Computed values

With r2SCAN, we obtain for Li2RaMg(PO4)2 (No. 147) an electron DOS effective mass of 0.47 mₑ, an effective DOS Nc (T = 300 K) of 8e+18 cm⁻³, a CB1–CB2 separation of 1.80 eV, a hole eff. mass of 3.7 mₑ, a hole DOS mass mdh of 5.9 mₑ and an effective DOS Nv (T = 300 K) of 3.6e+20 cm⁻³.